Computed values

With DFT-r2SCAN, we obtain for half-Heusler NbRhSn (for T = 300 K) a median MFP of heat-carrying phonons of 72 nm, a median vg of heat-carrying phonons of 2.7 km s⁻¹ and a median heat-carrier lifetime of 22 ps. Calculations on Ga₄V₂O₉ (P-3c1) (for T = 600 K) with r²SCAN+U yield a median MFP of heat-carrying phonons of 8.8 nm, a median vg of heat-carrying phonons of 3.8 km s⁻¹ and a median heat-carrier lifetime of 2.0 ps. With DFT-r2SCAN, we obtain for HfGe₂ (Cmcm) (for T = 600 K) a median MFP of heat-carrying phonons of 13 nm, a median vg of heat-carrying phonons of 2.4 km s⁻¹ and a median heat-carrier lifetime of 5.1 ps. With DFT-r2SCAN, we obtain for sodalite-type Cd₄Al₆O₁₂Te (for T = 300 K) a median MFP of heat-carrying phonons of 140 nm, a median vg of heat-carrying phonons of 2.3 km s⁻¹ and a median heat-carrier lifetime of 41 ps. With DFT-r2SCAN, we obtain for ε-TaN (P-62m) (for T = 600 K) a median MFP of heat-carrying phonons of 130 nm, a median vg of heat-carrying phonons of 2.0 km s⁻¹ and a median heat-carrier lifetime of 55 ps. Calculations on Ba4OI6 (P63mc) (at 300 K) with r²SCAN+rVV10 yield a median MFP of heat-carrying phonons of 19 nm, a median vg of heat-carrying phonons of 1.3 km s⁻¹ and a median heat-carrier lifetime of 12 ps. With r²SCAN+U, we obtain for SrV₂F₆ (P-31m) (for T = 300 K) a median MFP of heat-carrying phonons of 17 nm, a median vg of heat-carrying phonons of 2.3 km s⁻¹ and a median heat-carrier lifetime of 6.1 ps. With r²SCAN+U, we obtain for Sr₂FeO₃Cl (P4/nmm) (for T = 300 K) a median MFP of heat-carrying phonons of 18 nm, a median vg of heat-carrying phonons of 2.7 km s⁻¹ and a median heat-carrier lifetime of 6.7 ps. Calculations on cubic Pm₂O₃ (for T = 300 K) with DFT-r2SCAN yield a median MFP of heat-carrying phonons of 160 nm, a median vg of heat-carrying phonons of 2.7 km s⁻¹ and a median heat-carrier lifetime of 48 ps. With DFT-r2SCAN, we obtain for Sr₂LaSbO₆ (R-3) (for T = 300 K) a median MFP of heat-carrying phonons of 2.0 nm, a median vg of heat-carrying phonons of 2.3 km s⁻¹ and a median heat-carrier lifetime of 0.91 ps. Calculations on HgGa₄As₄Se (R3m) (for T = 300 K) with r²SCAN+rVV10 yield a median MFP of heat-carrying phonons of 18 nm, a median vg of heat-carrying phonons of 1.8 km s⁻¹ and a median heat-carrier lifetime of 9.6 ps. Calculations on Ba₂Gd(CO₃)₂F₃ (Pbcn) (for T = 300 K) with DFT-r2SCAN yield a median MFP of heat-carrying phonons of 21 nm, a median vg of heat-carrying phonons of 2.2 km s⁻¹ and a median heat-carrier lifetime of 8.0 ps.